Crystal  System  Theory  Remark  Result
gas-phase ion-pair formation e⁻ + WCl5(NHtBu) → WCl4(NHtBu)⁺ + Cl⁻ + e⁻  -  B2GP-PLYP-D3(BJ)//ωB97X-D3(BJ)  not checked against measurements  thermochemical threshold energy at 0 K 6.38 eV
the reaction Si3H8* → SiH3SiH2* + SiH3* on Ru/Si-terminated CsCl-type RuSi(110) precovered with 6.2 CO per nm²  0.97 nm² cell  RPBE//rev-vdW-DF2  it may split as it lands; the barrier may be too high, as the path starts above the reactants' lowest state; the saddle has no imaginary mode on a rigid slab; the surface itself rearranges; the reactant is unbound in this method, so this means little  activation barrier from the adsorbed reactant 1.38 eV
SiH2(NHtBu)2 adsorbed on fluorinated rutile SnO2(110), with 4.7 terminal F and 4.7 bridging F per nm²  coverage 0.58 per nm², intact  rev-vdW-DF2//r2SCAN+rVV10  not checked against measurements; the gap nearly closes, so it's sensitive to the cell and method; depends on the slab's thickness; at best metastable, as a reacted form is lower in r2SCAN+rVV10  adsorption energy (negative if bound) -1.69 eV
Ge(111), with one H on each top Ge atom  etch step (*Ge)SiHCl2 + HF(g) → *GeH + SiHCl2F(g) (HF breaking the last Si-Ge back bond), 1.25 nm² cell  HSE06-D3(BJ)//r2SCAN+rVV10  its k-points omit Γ, so the gap may be too wide  lowest unoccupied level of the slab (after the step, with any gaseous product gone, relative to vacuum) -3.05 eV